compound  case  functional  remark  result
isolated neutral O–I diatomic system  lowest electronic state found, relative to the separate atoms  scalar-relativistic r2SCAN  not checked against measurements  interaction energy ΔE_int at 0.2 Å 7803.6 eV; interaction energy ΔE_int at 0.25 Å 4810.4 eV; interaction energy ΔE_int at 0.3 Å 3169.7 eV; interaction energy ΔE_int at 0.35 Å 2208.9 eV; interaction energy ΔE_int at 0.4 Å 1591.6 eV; interaction energy ΔE_int at 0.45 Å 1160.9 eV
isolated neutral H–Li diatomic system  lowest electronic state found, relative to the separate atoms  scalar-relativistic Hartree-Fock  not checked against measurements  interaction energy ΔE_int at 0.25 Å 65.58 eV; interaction energy ΔE_int at 0.3 Å 48.27 eV; interaction energy ΔE_int at 0.35 Å 37.23 eV; interaction energy ΔE_int at 0.4 Å 29.61 eV; interaction energy ΔE_int at 0.45 Å 24.06 eV; interaction energy ΔE_int at 0.5 Å 19.72 eV
isolated neutral Cu–Ir diatomic system  lowest electronic state found, relative to the separate atoms  scalar-relativistic r2SCAN  not checked against measurements  interaction energy ΔE_int at 0.35 Å 7829.4 eV; interaction energy ΔE_int at 0.4 Å 5298.6 eV; interaction energy ΔE_int at 0.45 Å 3716.2 eV; interaction energy ΔE_int at 0.5 Å 2671.6 eV; interaction energy ΔE_int at 0.6 Å 1412.8 eV; interaction energy ΔE_int at 0.7 Å 764.6 eV
an isolated pair of neutral Mo and Re atoms  lowest electronic state found, relative to the separate atoms  scalar-relativistic Hartree-Fock  not checked against measurements  interaction energy ΔE_int at 0.35 Å 10541.8 eV; interaction energy ΔE_int at 0.4 Å 7226.6 eV; interaction energy ΔE_int at 0.45 Å 5048.1 eV; interaction energy ΔE_int at 0.5 Å 3554.1 eV; interaction energy ΔE_int at 0.6 Å 1891.8 eV; interaction energy ΔE_int at 0.7 Å 1084.4 eV
an isolated pair of neutral C and Nb atoms  lowest electronic state found, relative to the separate atoms  scalar-relativistic r2SCAN  not checked against measurements  interaction energy ΔE_int at 0.9 Å 59.68 eV; interaction energy ΔE_int at 1 Å 32.89 eV; interaction energy ΔE_int at 1.1 Å 16.51 eV; interaction energy ΔE_int at 1.2 Å 6.831 eV; interaction energy ΔE_int at 1.3 Å 1.115 eV; interaction energy ΔE_int at 1.4 Å -2.200 eV
isolated neutral Si–Sn diatomic system  lowest electronic state found, relative to the separate atoms  scalar-relativistic r2SCAN  not checked against measurements  interaction energy ΔE_int at 0.7 Å 472.5 eV; interaction energy ΔE_int at 0.8 Å 286.9 eV; interaction energy ΔE_int at 0.9 Å 175.4 eV; interaction energy ΔE_int at 1 Å 110.1 eV; interaction energy ΔE_int at 1.1 Å 70.94 eV; interaction energy ΔE_int at 1.2 Å 46.60 eV
an isolated pair of neutral I and Au atoms  lowest electronic state found, relative to the separate atoms  scalar-relativistic PBE0  not checked against measurements  interaction energy ΔE_int at 0.4 Å 8901.8 eV; interaction energy ΔE_int at 0.45 Å 6222.5 eV; interaction energy ΔE_int at 0.5 Å 4507.3 eV; interaction energy ΔE_int at 0.6 Å 2528.5 eV; interaction energy ΔE_int at 0.7 Å 1464.9 eV; interaction energy ΔE_int at 0.8 Å 879.9 eV
isolated neutral Mg–Te diatomic system  lowest electronic state found, relative to the separate atoms  scalar-relativistic MP2  not checked against measurements  interaction energy ΔE_int at 0.6 Å 699.4 eV; interaction energy ΔE_int at 0.7 Å 435.3 eV; interaction energy ΔE_int at 0.8 Å 269.5 eV; interaction energy ΔE_int at 0.9 Å 166.9 eV; interaction energy ΔE_int at 1 Å 105.6 eV; interaction energy ΔE_int at 1.1 Å 68.87 eV
isolated neutral Kr–Os diatomic system  lowest electronic state found, relative to the separate atoms  scalar-relativistic LDA  not checked against measurements; lacks spin-orbit coupling, which matters here  interaction energy ΔE_int at 1.8 Å 5.749 eV; interaction energy ΔE_int at 2 Å 1.906 eV; interaction energy ΔE_int at 2.2 Å 0.608 eV; interaction energy ΔE_int at 2.4 Å 0.300 eV; interaction energy ΔE_int at 2.6 Å 0.014 eV; interaction energy ΔE_int at 2.8 Å -0.086 eV
isolated neutral I–Re diatomic system  lowest electronic state found, relative to the separate atoms  scalar-relativistic CCSD(T)  not checked against measurements; lacks spin-orbit coupling, which matters here; less sure, as one determinant describes the pair poorly  interaction energy ΔE_int at 2.4 Å -1.562 eV
isolated neutral Mo–Au diatomic system  lowest electronic state found, relative to the separate atoms  scalar-relativistic LDA  not checked against measurements  interaction energy ΔE_int at 0.8 Å 697.7 eV; interaction energy ΔE_int at 0.9 Å 417.2 eV; interaction energy ΔE_int at 1 Å 254.7 eV; interaction energy ΔE_int at 1.1 Å 158.1 eV; interaction energy ΔE_int at 1.2 Å 99.24 eV; interaction energy ΔE_int at 1.3 Å 62.62 eV
isolated neutral K–Ca diatomic system  lowest electronic state found, relative to the separate atoms  scalar-relativistic PBE0  not checked against measurements  interaction energy ΔE_int at 1.1 Å 68.08 eV; interaction energy ΔE_int at 1.2 Å 48.59 eV; interaction energy ΔE_int at 1.3 Å 35.07 eV; interaction energy ΔE_int at 1.4 Å 25.52 eV; interaction energy ΔE_int at 1.5 Å 18.68 eV; interaction energy ΔE_int at 1.6 Å 13.77 eV